CuO2Br [R-3m], (11-20) slab, 7.9 Å thin film; PBEsol; surface energy σ: 0.54 J/m²
Ag3TaSSe3 [R3m], neutral Ag interstitial, 32-atom cell, from the pure elements; PBEsol; formation enthalpy: 1.52 eV
NaHgPS4 [I-4]; PBEsol; formation energy per atom: -0.47 eV atom⁻¹
TaMnNi5Rh [Pmmm]; BEEF-vdW; mean atomic volume: 12.5 Å³/atom
Pb2MgN6Ge6O6 [R-3]; PBEsol; effective mass of electrons: 1.35 mₑ
V4C3Si [P63/mmc], Ta replacing vanadium (6-fold site), with 12.5% tantalum; r2SCAN; lattice constant a: 2.972 Å; lattice parameter c: 21.79 Å; mean dopant-site bond length (CN = 6): 2.185 Å; relative change in mean atomic volume: 3.406 %
Sc4InBiN2 [P-6m2], neutral Bi vacancy, supercell size: 32 atoms, reference: pure elements; HSE06 (remark: doubtful: it includes the strain energy of another functional's geometry); formation enthalpy: 0.91 eV
RuNi5Al6 [Cmmm], (010) slab, 6.1 Å thin film; PBEsol; D(E) averaged from about 0.2 eV below to about 0.2 eV above EF: 0.504 states/eV per atom
Ge5Si [P21]; PBEsol; lowest Γ-point phonon frequency excluding acoustic modes (imaginary reported as negative): 52.55 cm⁻¹
CdZn5S6 [Cm], neutral Zn vacancy (site 4 of 5), supercell size: 24 atoms, reference: pure elements; PBEsol+D3(BJ) (remark: doubtful: it includes the strain energy of another functional's geometry); formation enthalpy: 4.28 eV
Ge6Se5S [Imm2]; r2SCAN+rVV10; formation energy per atom: -0.14 eV atom⁻¹
Pb5SnS6 [P2/m], (110) slab, 7.2 Å thin film; LDA; CBM depth below vacuum: 4.38 eV
Ta2V3Sn [P63/mmc], Ga replacing Sn, with 25% gallium; PBEsol; D(E) averaged from about 0.4 eV below to about 0.4 eV above EF: 1.089 states/eV per atom
ZnCN2 [R-3m], (10-10) slab, 9.3 Å thin film; LDA; CBM depth below vacuum: 4.43 eV
HfTa3Pt4Si4 [Pm]; r2SCAN; formation energy per atom: -0.85 eV atom⁻¹
NbIrCo2 [P4/mmm]; HSE06; D(E) averaged from about 0.4 eV below to about 0.4 eV above EF: 0.347 states/eV per atom
Ba2NiSbO6 [Fm-3m]; LDA; formation energy per atom: -2.19 eV atom⁻¹
Fe4Al3B2 [P4/mmm]; HSE06; D(E) averaged from about 0.4 eV below to about 0.4 eV above EF: 0.169 states/eV per atom
Ga2S2Te [I41md], P replacing S, substituted fraction x = 1/12; HSE12s; calculated energy gap between occupied and unoccupied states: 0.000 eV
Mg8Ru4AlIn3 [Imm2]; r2SCAN; mean atomic volume: 18.8 Å³/atom
Nb2RuCo3 [P63/mmc], (10-10) slab, 12.4 Å thin film; HSE12 (remark: doubtful); WF: 3.95 eV
LaPtAlSi2 [I4mm], (100) slab, 8.7 Å thin film; HSE06; D(E) averaged from about 0.2 eV below to about 0.2 eV above EF: 0.322 states/eV per atom
Ge8Si5C3 [Cm], As replacing Si (site 1 of 5), substituted fraction x = 1/15; r2SCAN+SOC; D(E) averaged from about 0.4 eV below to about 0.4 eV above EF: 0.143 states/eV per atom
high-pressure clinoenstatite (MgSiO3), Ge replacing Si, substituted fraction x = 1/12; LAK; calculated largest spacing between adjacent energy levels near the Fermi level: 5.431 eV; calculated energy gap between occupied and unoccupied states: 5.431 eV [experiment: undoped MgSiO3 (enstatite, Pbca): band gap = 8.8 eV (300 K, normal-incidence specular reflectance)]